Within DFT (r2SCAN), the (0001) surface of Zr10Ta7C16O2 in P-3m1 is found to have a surface energy of 0.12 J/m². Mo36Se43 in P3 was studied in DFT (r2SCAN), where its volume equals 24.4 Å³ per atom. monoclinic NiP2 in C2/c (compare: structure) was studied in LDA against the same structure relaxed again, where its energy in LDA above the lower structure in its try's report equals 67 meV per atom. Ga3AlP4 in P-43m was studied in hybrid DFT (HSE06), where its calculated least direct gap equals 2.31 eV and its calculated band gap with spin-orbit coupling equals 2.26 eV.